Compound; Space group; Case; Theory; Remark; Electronic DOS in a window of about ±0.4 eV centered on the Fermi energy [states/eV per atom]
Ag3In4; No. 38; -; AM05; -; 0.339
C15 ScAl2; -; -; DFT-LDA; -; 0.554
HfZrSe2Te2; No. 156; Li_{i}^{×}, simulation box of 24 atoms; GGA-PBEsol; -; 0.268
pentavanadium trisilicide; No. 193; v_{Si}^{×}, simulation box of 32 atoms; r²SCAN; doubtful: a missing or small moment may come from starting with too little spin, or none; 0.790